Calculated properties

Formula & Case & Method & Remark & Result \\
\hline
amorphous gallium zinc oxide with an atomic Ga:Zn ratio of 1:1 & O atom (bonded to 2 Ga and 1 Zn; to 2 Ga and 2 Zn without the defect; 3.00 Å from the defect) at interstitial H (charge +1; as a hydroxyl; nearest metals Ga at 2.4 Å, Zn at 2.6 Å, Zn at 2.9 Å, Ga at 3.2 Å and Zn at 3.2 Å) & HSE06 on r2SCAN geometries & such values missed their lab check; a learned potential made the glass; includes a lasting rearrangement of the glass & ¹⁷O QCC (C_Q) 5.38 MHz \\
a-InGaZnO (In:Ga:Zn = 1:3:6) & O atom (bonded to 3 In and 1 Zn; 3.84 Å from the defect) at an O vacancy holding one H (charge +1; as H on metal; the missing O was bonded to 1 Ga and 3 Zn; nearest metals Zn at 1.7 Å, Zn at 2.1 Å, Ga at 2.7 Å, Zn at 2.7 Å and Ga at 3.5 Å) & DFT-r2SCAN & such values missed their lab check; a learned potential made the glass & ¹⁷O QCC (C_Q) 4.59 MHz; electric field gradient asymmetry parameter 0.46 \\
a-InGaZnO (In:Ga:Zn = 10:1:1) & O atom (bonded to 4 In; 2.94 Å from the defect) at an O vacancy holding one H (charge +1; as H on metal; the missing O was bonded to 4 In; nearest metals In at 2.0 Å, In at 2.5 Å, In at 2.6 Å, In at 3.4 Å and In at 4.2 Å) & HSE06 on r2SCAN geometries & such values missed their lab check; a learned potential made the glass & ¹⁷O QCC (C_Q) -4.38 MHz \\
amorphous gallium zinc oxide with an atomic Ga:Zn ratio of 1:2 & O atom (bonded to 1 Ga and 3 Zn; 2.74 Å from the defect) at interstitial H (charge -1; as H on metal; nearest metals Zn at 1.6 Å, Zn at 1.7 Å, Zn at 2.0 Å, Zn at 2.7 Å and Zn at 3.4 Å) & LAK on r2SCAN geometries & such values missed their lab check; a learned potential made the glass; usually not the lowest form at this charge & ¹⁷O QCC (C_Q) -2.86 MHz \\
a-InGaZnO (In:Ga:Zn = 1:4:1) & O atom (bonded to 1 In and 2 Ga at 1.84 to 2.39 Å), no defects, quench #3 & r2SCAN with semicore states & such values missed their lab check; a learned potential made the glass & ¹⁷O QCC (C_Q) -5.23 MHz \\
amorphous Ga-Zn oxide (Ga:Zn = 5:1) & O atom (bonded to 2 Ga and 1 Zn; 3.39 Å from the defect) at an O vacancy (charge 0; the missing O was bonded to 3 Ga; nearest metals Ga at 1.5 Å, Ga at 1.7 Å, Ga at 2.4 Å, Ga at 3.1 Å and Ga at 3.4 Å) & LAK on r2SCAN geometries & such values missed their lab check; a learned potential made the glass & ¹⁷O QCC (C_Q) 4.71 MHz \\
amorphous gallium zinc oxide with an atomic Ga:Zn ratio of 2:1 & O atom (bonded to 1 Ga and 2 Zn; 3.52 Å from the defect) at an O vacancy with one H 2.2 Å away (charge -1; as H on metal; the missing O was bonded to 2 Ga and 1 Zn; the metals nearest to the vacant site are Ga at 1.2 Å, Zn at 1.9 Å, Ga at 2.4 Å, Ga at 2.7 Å and Zn at 3.1 Å) & HSE06 on r2SCAN geometries & such values missed their lab check; a learned potential made the glass; metals trap two of the electrons; the sign means little, as η is near 1 & ¹⁷O QCC (C_Q) -3.70 MHz \\
a-InGaZnO (In:Ga:Zn = 4:1:1) & O atom (bonded to 2 In, 1 Ga and 1 Zn at 2.00 to 2.24 Å), no defects, quench #6 & LAK on r2SCAN geometries & such values missed their lab check; a learned potential made the glass & ¹⁷O QCC (C_Q) -3.02 MHz \\